Calculated properties

Cu2NbTi3 in No. 123, +1.2% (100) biaxial strain / r2SCAN meta-GGA / average DOS within approximately ±0.2 eV of the Fermi level: 1.417 states/eV per atom
CoPd2Si4Ti2 in No. 164 / v2-sregTM / average DOS within approximately ±0.2 eV of the Fermi level: 0.595 states/eV per atom